Calculated properties

We ran GGA-PBEsol on aluminium arsenate (I41/amd) and found that its electron band mass is 0.32 m_e.

We ran DFT-LDA on TeAsCl (P63mc) (uniaxial strain ε = -2.4% along [1-100]) and found that its calculated minimum direct energy gap is 1.291 eV.

We ran r²SCAN on CoNiCu8 (P2/m) (remark: without LO-TO splitting) and found that its ω_max(Γ) is 270 cm-1.

We ran HSE on 15R-zinc sulphide (ε_biax = +3% in the (0001) plane) (remark: doubtful: a label or description may not fit the structure that was computed) and found that its calculated energy band gap is 3.16 eV. Experiment gives unstrained ZnS (zincblende, F-43m) a band gap of 3.66 eV (300 K, direct).